r2SCAN predicts that orthorhombic PtSi [Pnma] has a nearest neighbours (Pt–Si) of 2.42 Å.
r2SCAN+rVV10 gives CrGeSe₃ [R3̄] a nearest neighbours (Ge–Ge) of 2.33 Å, a nearest neighbours (Ge–Se) of 2.37 Å and a nearest neighbours (Cr–Se) of 2.58 Å.
r2SCAN predicts that kagome CoSn has a nearest neighbours (Co–Sn) of 2.63 Å.
r2SCAN predicts that olivine magnesium orthogermanate has a nearest neighbours (Ge–O) of 1.73 Å and a nearest neighbours (Mg–O) of 2.05 Å.
r2SCAN+U predicts that BaMoF₅ [C2/c] has a nearest neighbours (Mo–F) of 2.03 Å and a nearest neighbours (Ba–F) of 2.53 Å.
r2SCAN+rVV10 predicts that PbCl2-type tin(II) chloride has a nearest neighbours (Sn–Cl) of 2.64 Å.
r2SCAN+rVV10 predicts that MnSbO [P4/nmm] has a nearest neighbours (Mn–O) of 2.02 Å and a nearest neighbours (Mn–Sb) of 2.84 Å.
r2SCAN predicts that Ti₃RuO₈ [Immm] has a nearest neighbours (Ti–O) of 1.93 Å and a nearest neighbours (Ru–O) of 1.95 Å.